Formula	Symmetry	Functional	Result
KBeAs	Pnma, No. 62	DFT-r2SCAN	number of electrons in occupied 3p states per K atom 6.0; mean energy of the filled potassium 3p states measured from the valence band edge -14.55 eV; number of electrons in occupied 4s states per As atom 1.4; mean energy of the filled arsenic 4s states measured from the valence band edge -9.95 eV; number of electrons in occupied 4p states per As atom 4.0; mean energy of the filled arsenic 4p states measured from the valence band edge -1.97 eV
Rb2EuCl4	I4/mmm, No. 139	r²SCAN+rVV10	number of electrons in occupied 4p states per Rb atom 6.0; mean energy of the filled rubidium 4p states measured from the valence band edge -13.28 eV; number of electrons in occupied 5d states per Eu atom 1.0; mean energy of the filled europium 5d states measured from the valence band edge -5.92 eV; number of electrons in occupied 4f states per Eu atom 7.0; mean energy of the filled europium 4f states measured from the valence band edge -0.11 eV